compound  symmetry  functional  result
Y4AuGe8  Pmm2, #25  r2SCAN  dNN(Au–Ge) 2.50 Å; closest Ge–Ge contact distance 2.50 Å; dNN(Y–Ge) 2.95 Å
LiSrLa3MnO8  Amm2  r²SCAN+U  average Bader volume of Li 2.7 Å³; average Bader volume of Sr 15.8 Å³; average Bader volume of La 17.9 Å³; average Bader volume of Mn 6.4 Å³; average Bader volume of O 13.0 Å³
SrIrSn2Ge  I4mm, #107  r2SCAN  ρλ along the worst axis 25.9 ×10⁻¹⁶ Ω m²
Sr2AgIn  P21/m, #11  r2SCAN  bare intraband plasma frequency ħω_p 2.74 eV; lowest of the three principal unscreened plasma energies 1.58 eV; lowest plasmon excitation energy 9.31 eV; −ε′/ε″ (633 nm) 0.58; fraction of incident sunlight absorbed by an opaque specimen 39 %; luminous transmittance of a 10 nm thick film 46 %
CdZnMnTe3  Imm2, #44  r²SCAN+rVV10  cadmium electric field gradient (Vzz) -2.50 ×10²¹ V/m²; Cd-site field-gradient asymmetry parameter 0.62; zinc electric field gradient (Vzz) 0.84 ×10²¹ V/m²; Zn-site field-gradient asymmetry parameter 0.23; Zn NQCC (absolute value) 2.46 MHz; frequency of the uppermost Zn NQR line 0.732 MHz
BaPt2Si  Pnma, #62  r2SCAN  interband ε2 at 0.5 eV 44; interband ε2 at 0.75 eV 28; interband ε2 at 1 eV 23; interband ε2 at 1.25 eV 21; interband ε2 at 1.5 eV 23; interband ε2 at 2 eV 15
PbFeBrCl4  P-1, #2  r²SCAN+U+rVV10  mean atoms-in-molecules (AIM) charge on Pb 1.30 e; mean atoms-in-molecules (AIM) charge on Fe 1.62 e; mean atoms-in-molecules (AIM) charge on Br -0.53 e; mean atoms-in-molecules (AIM) charge on Cl -0.60 e
Cs2TcBrCl5  I4mm  r²SCAN+rVV10 shifted to the HSE06 gap  RI at 589 nm (polarization ⊥ c) 1.94; RI at 589 nm (along c) 2.00
Y3Zr3RuBi2  P-62m  r²SCAN+rVV10  logarithmic volume derivative of the magnetic moment 1.15; bulk modulus 79.2 GPa
Cs3K2InCl6  C2/m  r²SCAN+rVV10  dNN(K–Cl) 3.14 Å; dNN(In–Cl) 3.19 Å; dNN(Cs–Cl) 3.41 Å
Rb4AuBr7  C2/m, #12  r²SCAN+rVV10  4p-projected electron count per Rb site in the occupied bands 6.0; occupied Rb 4p band center relative to the Fermi level -10.33 eV; 5d-projected electron count per Au site in the occupied bands 9.5; occupied Au 5d band center relative to the Fermi level -3.91 eV; 4p-projected electron count per Br site in the occupied bands 5.5; occupied Br 4p band center relative to the Fermi level -2.33 eV
Na2LiBiCl6  R3, #146  r²SCAN+rVV10  electron effective mass in the ab plane 3.4 m₀; electron effective mass along [001] 1.7 m₀